Computed values

amorphous InGaZnO4 (a-InGaZnO4), O atom (neighbours Zn at 2.06 Å (which has 4 O), In at 2.11 Å (5 O), In at 2.15 Å (5 O), In at 2.24 Å (6 O); 2.32 Å from the defect) at an O vacancy (charge +2; the missing O was bonded to 2 In, 1 Ga and 1 Zn; nearest metals In at 2.3 Å, In at 2.3 Å, Zn at 2.5 Å, Ga at 2.9 Å and Ga at 3.2 Å), 1 eV broadening, energy scale calibrated to ZnO's measured peak by LAK with a full core hole on r2SCAN geometries (remark: such values missed their lab check; a learned potential made the glass) → O K-edge absorption onset at a cross section of 0.25 Mb 531.82 eV, intensity-weighted mean energy of the O K-edge absorption (528–548 eV) 538.05 eV, energy of the 1st of 2 peaks in the oxygen K-edge X-ray absorption spectrum 533.1 eV, O K-edge photoabsorption peak location (no. 2 of 2) 538.2 eV